Q: What does rev-vdW-DF2 give for iridium incorporated at one Si lattice site 0.5 Å beneath the Si-terminated (112) surface of WSi₂ (tetragonal)?
A: The height of Ir above the clean surface's top atoms is -0.22 Å, the displacement of Ir from the lattice site is 0.31 Å, the distance from Ir to the nearest Si is 2.35 Å, the distance from Ir to the nearest W is 2.73 Å, the Bader charge of Ir is -1.18 e and the largest displacement of a host atom is 0.40 Å.

Q: What does rev-vdW-DF2 give for the Al₃Ti(110) slab with one Ir atom substituted at the Ti site 1.3 Å below its Al-terminated surface?
A: The height of Ir above the clean surface's top atoms is -1.48 Å, the displacement of Ir from the lattice site is 0.23 Å, the distance from Ir to the nearest Al is 2.52 Å, the Bader charge of Ir is -3.04 e and the largest displacement of a host atom is 0.08 Å.

Task: estimate the rev-vdW-DF2 result for a single iridium atom substituted into the ruthenium lattice 4.2 Å beneath the (0001) face.
Answer: height of Ir above the clean surface's top atoms -4.20 Å, displacement of Ir from the lattice site 0.00 Å, distance from Ir to the nearest Ru 2.66 Å, Bader charge of Ir -0.37 e and largest displacement of a host atom 0.01 Å

Task: estimate the rev-vdW-DF2 result for one iridium atom incorporated substitutionally on the titanium sublattice 1.0 Å beneath the C49-TiSi₂(021) surface terminated by silicon (lattice constants in the order a < c < b) (remark: the real surface would probably be partly covered by its own adatoms).
Answer: height of Ir above the clean surface's top atoms -1.41 Å, displacement of Ir from the lattice site 0.46 Å, distance from Ir to the nearest Si 2.38 Å, Bader charge of Ir -1.44 e and largest displacement of a host atom 0.47 Å

Task: estimate the rev-vdW-DF2 result for the TaSi₂(10-12) slab with one Ir atom substituted at the Ta site 0.8 Å below its Si-terminated surface.
Answer: height of Ir above the clean surface's top atoms -1.06 Å, displacement of Ir from the lattice site 0.28 Å, distance from Ir to the nearest Si 2.41 Å, distance from Ir to the nearest Ta 3.00 Å, Bader charge of Ir -1.33 e and largest displacement of a host atom 0.23 Å